In2Al2PSb3 (space group P3m1, no. 156), at the lattice parameters of In2Al2PAs3 / SCAN / density of states within about 0.2 eV of the Fermi level: 0.113 states/eV per atom